{"compound": "clean (100) surface of TiN", "system": "reaction [C4H9S]* + Mo(CO)6 → [C4H9S]Mo(CO)5* + CO at a full inhibitor layer of butanethiol (bound by BuSH → C4H9S* + ½ H2; 5.6 per nm²), less one molecule per cell,, supercell area 1.78 nm², p_gas = 10 Pa", "method": "transition-state theory on r2SCAN+rVV10", "remark": "not checked against measurements; an unconfirmed saddle; the reference layer relaxed to a lower form; with estimated vibrations", "Arrhenius activation energy of the reaction from the adsorbed state at 250 °C [eV]": 2.55, "log10(A / s⁻¹) for the reaction from the adsorbed state at 250 °C": 10.6, "common logarithm of the forward reaction rate coefficient (per second, from the adsorbed state) at 250 °C": -13.9, "log10 of the backward rate constant (s⁻¹) at 250 °C": 2.6, "log10 γ (γ = reaction probability per collision) at 250 °C": -27.5}
{"compound": "amorphous SiO2 with 4.1×10¹⁴ OH/cm²", "system": "reaction RuCpEt(CO)2 → Ru(C5H5)Et(CO)* + CO (RuCpEt(CO)2 = dicarbonyl(cyclopentadienyl)(ethyl)ruthenium) at a full inhibitor layer of bis(dimethylamino)dimethylsilane (bound by SiMe2(NMe2)2 + H* → SiC4H12N* + C2H7N; 2.1 per nm²), less one molecule per cell,, supercell area 1.45 nm², p_gas = 10 Pa", "method": "transition-state theory on r2SCAN+rVV10", "remark": "not checked against measurements; from a constrained structure, not a true saddle; one patch of a glass that a learned potential made; the reference layer relaxed to a lower form; the slab has a lower form; with estimated vibrations", "log10(A / s⁻¹) for the reaction from the adsorbed state at 250 °C": 13.1, "common logarithm of the forward reaction rate coefficient (per second, from the adsorbed state) at 250 °C": -12.0}